{"formula": "IrCaGe2", "sg": "Cmcm", "xc": "r²SCAN", "ε_2 at 0.5 eV excluding the intraband (Drude) term": 44, "ε_2 at 0.75 eV excluding the intraband (Drude) term": 28, "ε_2 at 1 eV excluding the intraband (Drude) term": 27, "ε_2 at 1.25 eV excluding the intraband (Drude) term": 24, "ε_2 at 1.5 eV excluding the intraband (Drude) term": 17, "ε_2 at 2 eV excluding the intraband (Drude) term": 11}
{"formula": "RhSrGe2", "sg": "Cmcm", "xc": "r²SCAN", "ε_2 at 3 eV excluding the intraband (Drude) term": 7.0, "ε_2 at 5 eV excluding the intraband (Drude) term": 6.0}
{"formula": "ScAuIn2", "sg": "I4/mmm", "xc": "r²SCAN", "ε_2 at 0.5 eV excluding the intraband (Drude) term": 60, "ε_2 at 0.75 eV excluding the intraband (Drude) term": 66, "ε_2 at 1 eV excluding the intraband (Drude) term": 56, "ε_2 at 1.25 eV excluding the intraband (Drude) term": 45, "ε_2 at 1.5 eV excluding the intraband (Drude) term": 41, "ε_2 at 2 eV excluding the intraband (Drude) term": 23}
{"formula": "BaRu2Ge2", "sg": "Fddd", "xc": "r²SCAN", "ε_2 at 3 eV excluding the intraband (Drude) term": 9.1, "ε_2 at 5 eV excluding the intraband (Drude) term": 6.4}